HSE06-D3(BJ)//r2SCAN+rVV10 run on methylated amorphous SiO2 as a model for SiOCH, with 2.8 Si–CH3 nm⁻² and 1.4 OH nm⁻², inhibitor layer of acetylacetone (enol) (bound by Hacac + OH* → C5H7O2* + H2O), slab cell with a surface area of 1.45 nm² (remark: r2SCAN+rVV10 missed its lab check on layers' densities and losses; another form might fill its gaps; one patch of a glass that a learned potential made; the slab may have a lower form; this layer may not form) finished: saturation coverage θ_sat (filled until no sites remain or further molecules gain over 0.8 eV less than the first) = 0.7 molecules per nm²
rev-vdW-DF2//r2SCAN+rVV10 run on bare Mo(110), inhibitor layer of butanethiol (bound by BuSH → C4H9S* + ½ H2), 1.54 nm² cell (remark: r2SCAN+rVV10 missed its lab check on layers' densities and losses) finished: saturation coverage θ_sat (filled until no sites remain or further molecules gain over 2.0 eV less than the first) = 5.9 molecules per nm²
optB88-vdW//r2SCAN+rVV10 run on bare W(110) slab, inhibitor layer of imidazole (bound by imidazole → C3H3N2* + ½ H2), slab cell with a surface area of 1.48 nm² (remark: r2SCAN+rVV10 missed its lab check on layers' densities and losses) finished: saturation coverage θ_sat (filled until no sites remain or further molecules gain over 2.0 eV less than the first) = 6.1 molecules per nm²
rev-vdW-DF2//r2SCAN+rVV10 run on bare Ru(0001) slab, inhibitor layer of ethanol (bound by EtOH → C2H5O* + ½ H2), slab cell with a surface area of 1.57 nm² (remark: r2SCAN+rVV10 missed its lab check on layers' densities and losses) finished: saturation coverage θ_sat (filled until no sites remain or further molecules gain over 0.7 eV less than the first) = 5.7 molecules per nm²
rev-vdW-DF2//r2SCAN+rVV10 run on Cu2O(100) surface bearing 5.6 bridging OH groups per nm², representing the native oxide of copper, inhibitor layer of ethanol (bound by EtOH + OH* → C2H5O* + H2O), slab cell with a surface area of 1.43 nm² (remark: r2SCAN+rVV10 missed its lab check on layers' densities and losses) finished: saturation coverage θ_sat (filled until no sites remain or further molecules gain over 0.5 eV less than the first) = 5.6 molecules per nm²
optB88-vdW//r2SCAN+rVV10 run on Si(100)-(2×1), with one NH2 and one H on each dimer, and every NH2 on the same side of the row, inhibitor layer of butanethiol (bound by BuSH + NH2* → C4H9S* + NH3), 1.18 nm² cell (remark: r2SCAN+rVV10 missed its lab check on layers' densities and losses; this layer may not form) finished: saturation coverage θ_sat (filled until no sites remain or further molecules gain over 0.5 eV less than the first) = 3.4 molecules per nm²
HSE06-D3(BJ)//r2SCAN+rVV10 run on a-Al2O3 slab with 7.2 surface OH per nm², inhibitor layer of isopropanol (bound by iPrOH + OH* → C3H7O* + H2O), slab cell with a surface area of 1.11 nm² (remark: r2SCAN+rVV10 missed its lab check on layers' densities and losses; one patch of a glass that a learned potential made; the slab has a lower form) finished: saturation coverage θ_sat (filled until no sites remain or further molecules gain over 0.6 eV less than the first) = 3.6 molecules per nm²
r2SCAN+rVV10 run on bare Pt(111) slab, inhibitor layer of butanal (bound by butanal → C4H7O* + ½ H2), slab cell with a surface area of 1.67 nm² (remark: this method missed its lab check on layers' densities and losses) finished: saturation coverage θ_sat (filled until no sites remain or further molecules gain over 0.9 eV less than the first) = 5.4 molecules per nm²
r2SCAN+rVV10 run on amorphous HfO2 with 6.7 OH per nm², inhibitor layer of diethyl disulfide (bound by Et2S2 → Et2S2*), 1.19 nm² cell (remark: this method missed its lab check on layers' densities and losses; one more molecule would fit; one patch of a glass that a learned potential made; this layer may not form) finished: saturation coverage θ_sat (filled until no sites remain or further molecules gain over 0.5 eV less than the first) = 0.8 molecules per nm²
rev-vdW-DF2//r2SCAN+rVV10 run on amorphous Si3N4 with surface densities of 4.3 NH2 and 4.3 NH per nm², inhibitor layer of acetylacetone (enol) (bound by Hacac + NH2* → C5H7O2* + NH3), slab cell with a surface area of 1.16 nm² (remark: r2SCAN+rVV10 missed its lab check on layers' densities and losses; one patch of a glass that a learned potential made; the slab has a lower form; this layer may not form) finished: saturation coverage θ_sat (filled until no sites remain or further molecules gain over 0.5 eV less than the first) = 3.4 molecules per nm²
optB88-vdW//r2SCAN+rVV10 run on bare TiN(100), inhibitor layer of bis(dimethylamino)dimethylsilane (bound by SiMe2(NMe2)2 → SiC4H12N* + C2H6N*), 1.78 nm² cell (remark: r2SCAN+rVV10 missed its lab check on layers' densities and losses) finished: saturation coverage θ_sat (filled until no sites remain or further molecules gain over 0.5 eV less than the first) = 1.1 molecules per nm²
r2SCAN+rVV10 run on a-MoO3 with 4.1 OH/nm² (Mo native oxide model), inhibitor layer of butanethiol (bound by BuSH + OH* → C4H9S* + H2O), slab cell with a surface area of 1.46 nm² (remark: this method missed its lab check on layers' densities and losses; one patch of a glass that a learned potential made; the full layer is unfavourable at 200 °C and 100 Pa; this layer may not form) finished: saturation coverage θ_sat (filled until no sites remain or further molecules gain over 0.5 eV less than the first) = 4.1 molecules per nm²